Calculated properties

According to B2GP-PLYP-D3(BJ)//ωB97X-D3(BJ), the gas-phase ion-pair formation e⁻ + AlH2(tBu) → AlH2⁻ + tBu⁺ + e⁻ (remark: not checked against measurements) has a thermochemical threshold energy at 0 K of 8.65 eV.
According to CCSD(T)//ωB97X-D3(BJ), the gas-phase ion-pair formation e⁻ + AlH2(NH3) → AlH(NH3)⁺ + H⁻ + e⁻ (remark: not checked against measurements) has a thermochemical threshold energy at 0 K of 8.37 eV.
According to B2GP-PLYP-D3(BJ)//ωB97X-D3(BJ), the gas-phase dissociative ionization e⁻ + SiH(CF3) → Si(CF3) + H⁺ + 2 e⁻ (remark: not checked against measurements) has a thermochemical threshold energy at 0 K of 16.75 eV.
At the r2SCAN-D4//ωB97X-D3(BJ) level, the gas-phase dissociative ionization e⁻ + Ru(CO)(PMe3) → Ru(PMe3)⁺ + CO + 2 e⁻ (remark: not checked against measurements; a ground state's spin is unsure) shows a thermochemical threshold energy at 0 K of 8.30 eV.
At the ωB97M-V//ωB97X-D3(BJ) level, the gas-phase DEA reaction TaCl₃Br + e⁻ → TaCl₂Br⁻ + Cl (remark: not checked against measurements) shows a thermochemical threshold energy at 0 K of 2.92 eV.
At the CCSD(T)//ωB97X-D3(BJ) level, the electron-induced heterolytic cleavage GeHI₂ → GeI₂⁺ + H⁻ in the gas phase (remark: not checked against measurements) shows a thermochemical threshold energy at 0 K of 9.71 eV.
According to B2GP-PLYP-D3(BJ)//ωB97X-D3(BJ), the gas-phase dissociative electron attachment e⁻ + MgCl(OiPr) → Mg(OiPr) + Cl⁻ (remark: not checked against measurements) has a thermochemical threshold energy at 0 K of 1.20 eV.
According to PBE0-D3(BJ)//ωB97X-D3(BJ), the gas-phase ion-pair formation e⁻ + ZrCp2Me2 → ZrCpMe2⁺ + Cp⁻ + e⁻ (remark: not checked against measurements) has a thermochemical threshold energy at 0 K of 8.34 eV.
At the ωB97M-V//ωB97X-D3(BJ) level, the gas-phase dissociative electron attachment e⁻ + InCl3(NMe3) → InCl2(NMe3) + Cl⁻ (remark: not checked against measurements) shows a thermochemical threshold energy at 0 K of 0.53 eV.
At the CCSD(T)//ωB97X-D3(BJ) level, the gas-phase electron-impact dissociative ionization Ge(SH)₄ + e⁻ → SH⁺ + Ge(SH)₃ + 2e⁻ (remark: not checked against measurements) shows a thermochemical threshold energy at 0 K of 13.46 eV.
According to B2GP-PLYP-D3(BJ)//ωB97X-D3(BJ), the gas-phase dissociative ionization e⁻ + MeSH → CH2SH⁺ + H + 2 e⁻ (parent molecule: methanethiol) (remark: not checked against measurements) has a thermochemical threshold energy at 0 K of 11.46 eV.
At the PBE0-D3(BJ)//ωB97X-D3(BJ) level, the gas-phase dissociative ionization e⁻ + TiCl4(NCMe) → TiCl4⁺ + MeCN + 2 e⁻ (NCMe: acetonitrile) (remark: not checked against measurements) shows a thermochemical threshold energy at 0 K of 11.55 eV.
According to ωB97M-V//ωB97X-D3(BJ), dissociative electron attachment to gas-phase SnF₂(NH₂) producing SnF₂⁻ and NH₂ (remark: not checked against measurements) has a thermochemical threshold energy at 0 K of -0.04 eV.
At the r2SCAN-D4//ωB97X-D3(BJ) level, the gas-phase dissociative ionization e⁻ + SiPhF3 → SiF3 + Ph⁺ + 2 e⁻ (remark: not checked against measurements) shows a thermochemical threshold energy at 0 K of 12.60 eV.
At the r2SCAN-D4//ωB97X-D3(BJ) level, the gas-phase dissociative electron attachment e⁻ + InCl2(NEt2) → InCl(NEt2) + Cl⁻ (remark: not checked against measurements) shows a thermochemical threshold energy at 0 K of -0.01 eV.
According to PBE0-D3(BJ)//ωB97X-D3(BJ), the gas-phase dissociative electron attachment e⁻ + PPhCl2 → PPhCl + Cl⁻ (remark: not checked against measurements) has a thermochemical threshold energy at 0 K of -0.29 eV.
At the PBE0-D3(BJ)//ωB97X-D3(BJ) level, the gas-phase ion-pair formation e⁻ + TaCl4(O2CH) → TaCl3(O2CH)⁺ + Cl⁻ + e⁻ (remark: not checked against measurements) shows a thermochemical threshold energy at 0 K of 7.31 eV.
At the ωB97M-V//ωB97X-D3(BJ) level, WCl₃Br⁺ formation from gas-phase WCl₄Br (e⁻ + WCl₄Br → WCl₃Br⁺ + Cl + 2e⁻) (remark: not checked against measurements) shows a thermochemical threshold energy at 0 K of 10.81 eV.
According to CCSD(T)//ωB97X-D3(BJ), the gas-phase dissociative electron attachment e⁻ + BH2(AsH3) → BH2⁻ + AsH3 (remark: not checked against measurements; a ground state's spin is unsure; the neutral has a lower form) has a thermochemical threshold energy at 0 K of 0.78 eV.
According to CCSD(T)//ωB97X-D3(BJ), the gas-phase ion-pair formation e⁻ + SiHMe(OEt) → SiMe(OEt)⁺ + H⁻ + e⁻ (remark: not checked against measurements) has a thermochemical threshold energy at 0 K of 9.41 eV.
According to r2SCAN-D4//ωB97X-D3(BJ), the gas-phase dissociative electron attachment e⁻ + Sn(allyl)Cl3 → SnCl3 + allyl⁻ (remark: not checked against measurements) has a thermochemical threshold energy at 0 K of 1.55 eV.
At the r2SCAN-D4//ωB97X-D3(BJ) level, the gas-phase DEA reaction SnClBr₃ + e⁻ → SnBr₃⁻ + Cl (remark: not checked against measurements) shows a thermochemical threshold energy at 0 K of -0.51 eV.
According to ωB97M-V//ωB97X-D3(BJ), the gas-phase DEA reaction Nb(SiH₃)Cl₄ + e⁻ → Nb(SiH₃)Cl₃ + Cl⁻ (remark: not checked against measurements) has a thermochemical threshold energy at 0 K of -0.34 eV.
At the PBE0-D3(BJ)//ωB97X-D3(BJ) level, the gas-phase DEA reaction ReO₂F₃ + e⁻ → ReOF₃⁻ + O (remark: not checked against measurements) shows a thermochemical threshold energy at 0 K of 2.77 eV.
At the B2GP-PLYP-D3(BJ)//ωB97X-D3(BJ) level, the AlH⁺ + OH⁻ channel in the electron-impact ion-pair dissociation of gas-phase AlH(OH) (remark: not checked against measurements) shows a thermochemical threshold energy at 0 K of 10.43 eV.
At the ωB97M-V//ωB97X-D3(BJ) level, the gas-phase dissociative ionization e⁻ + BF3(OMe2) → BF3 + Me2O⁺ + 2 e⁻ (remark: not checked against measurements) shows a thermochemical threshold energy at 0 K of 10.33 eV.
At the PBE0-D3(BJ)//ωB97X-D3(BJ) level, the gas-phase dissociative ionization e⁻ + CF3O → CF3⁺ + O + 2 e⁻ (parent molecule: trifluoromethoxy radical) (remark: not checked against measurements) shows a thermochemical threshold energy at 0 K of 13.25 eV.
At the CCSD(T)//ωB97X-D3(BJ) level, the gas-phase ion-pair formation e⁻ + InF(NH2) → In(NH2)⁺ + F⁻ + e⁻ (remark: not checked against measurements) shows a thermochemical threshold energy at 0 K of 7.67 eV.
According to PBE0-D3(BJ)//ωB97X-D3(BJ), the gas-phase dissociative ionization e⁻ + SnMe3(NC4H8) → SnMe3⁺ + NC4H8 + 2 e⁻ (ligand: pyrrolidino) (remark: not checked against measurements) has a thermochemical threshold energy at 0 K of 8.83 eV.
According to ωB97M-V//ωB97X-D3(BJ), the gas-phase dissociative ionization e⁻ + Sn(OEt) → Sn + OEt⁺ (rearranged) + 2 e⁻ (remark: not checked against measurements; an atom's spin-orbit lowering may be too small) has a thermochemical threshold energy at 0 K of 9.35 eV.
According to r2SCAN-D4//ωB97X-D3(BJ), electron-impact production of Cl⁺ from gaseous WCl with neutral W and 2 free electrons in the final state (remark: not checked against measurements; a ground state's spin is unsure) has a thermochemical threshold energy at 0 K of 17.27 eV.
At the ωB97M-V//ωB97X-D3(BJ) level, the gas-phase dissociative ionization e⁻ + POBr → PBr + O⁺ + 2 e⁻ (remark: not checked against measurements; unsure, as CCSD(T) disagrees) shows a thermochemical threshold energy at 0 K of 20.32 eV.